Simulation summary

crystal, space group, case, functional, remark, result
LiC2O2, "C2/m, monoclinic", -, r2SCAN, -, mean atomic volume 10.9 Å³/atom
C8H8Br4, P21/c, "+2.25% biaxial strain in the (001) plane, other dimensions held", r²SCAN+D3(BJ), doubtful, electron effective mass 2.58 m₀
RbTiPO5, Pna21, at 5 GPa, r2SCAN, doubtful, hole effective mass (harmonic mean over directions) 1.847 m₀
Nb2Co3Ir, "R-3m, rhombohedral", -, LDA, doubtful: it includes the strain energy of another functional's geometry, formation enthalpy -0.30 eV/atom
D019 Ti3In, P63/mmc, +0.5% uniaxial strain along [1-100], PBEsol, -, mean atomic volume 17.4 Å³/atom
Sb2S3 (antimony trisulfide), "P21/m, monoclinic", -, r²SCAN+D3(BJ), -, median photon energy of the optical transitions 3.106 eV
In5AsAlP7, "R3m, rhombohedral", "(0001) biaxial strain, ε = -2%", PBEsol, -, mean atomic volume 23.5 Å³/atom
Ti4CoNiAl5, "Pm, monoclinic", "(010) biaxial strain, ε = -2%", HISS, -, theoretical energy band gap 0.00 eV
C16H30Si2, P-1, -, HSE06+D3(BJ), without LO-TO splitting, ω_max(Γ) 3156 cm-1
Cd2SnGeS6, R3, -, r²SCAN+D3(BJ), -, electron effective mass 0.10 m₀
SnGe3Se2Te2, "R3m, rhombohedral", uniaxial [1-100] strain of -1.5%, r²SCAN+rVV10, -, electron effective mass 0.25 m₀
Ba2ZnF6, "I4/mmm, tetragonal", "(110) biaxial strain, ε = -3%", PET-OMAD-S+D3(BJ) (machine-learned potential), -, mean atomic volume 14.2 Å³/atom
FeIr6Cu, P4/mmm, -3.6% uniaxial strain along [110], HSE06, -, "near-Fermi-level density of states (DOS, window half-width ≈ 0.2 eV) 0.649 states/eV per atom; spin polarization near EF -19.44 %; largest atomic spin magnetic moment 3.605 Bohr magnetons"
SrCuGa, "P63/mmc, hexagonal", -, r2SCAN, -, formation enthalpy -0.28 eV/atom
NaGaAsH, P63mc, -, PBEsol, -, formation enthalpy -0.34 eV/atom
Sc4CoCu3, "P4/mmm, tetragonal", "(001) biaxial strain, ε = -3.6%", HSE06, -, "near-Fermi-level density of states (DOS, window half-width ≈ 0.2 eV) 0.496 states/eV per atom; spin polarization near EF -2.99 %"
Ta3CrAl2C2, "P3m1, trigonal", -, r2SCAN, -, mean atomic volume 13.5 Å³/atom
TiW6Al, "R-3m, rhombohedral", -, r2SCAN, -, elastic tensor component C33 430.5 GPa; elastic tensor component C44 81.88 GPa; Hill-averaged Poisson ratio 0.337; longitudinal sound speed in the polycrystalline material 4.971 km s⁻¹; shear sound speed (polycrystalline) 2.463 km s⁻¹; Debye characteristic temperature from elastic data 328.8 K
Na2FeC5N6H4O3, "Pnnm, orthorhombic", "(001) biaxial strain, ε = -3%", LDA, doubtful, hole effective mass (harmonic mean over directions) 5.168 m₀
NiCu2Sn4, "R-3m, rhombohedral", "-4.5% biaxial strain parallel to (0001), zero out-of-plane strain", PBEsol, -, "near-Fermi-level density of states (DOS, window half-width ≈ 0.2 eV) 0.360 states/eV per atom; strain energy Es 60.46 meV atom⁻¹; avg. in-plane stress (+ = tension) -12.44 GPa"
Fr2NaLiSe2, "P-4m2, tetragonal", -, r2SCAN, -, theoretical energy band gap 2.38 eV
Sr4Cd3Ga, "Pmm2, orthorhombic", -, rVV10, -, "near-Fermi-level density of states (DOS, window half-width ≈ 0.2 eV) 0.931 states/eV per atom"
Ge2MoTe4, "C2/m, monoclinic", -, GAM, -, "near-Fermi-level density of states (DOS, window half-width ≈ 0.2 eV) 0.437 states/eV per atom"
AsCl3, R-3, at 3 GPa, r²SCAN+D3(BJ), -, lowest optical phonon frequency at Γ (imaginary shown as negative) 71.37 cm-1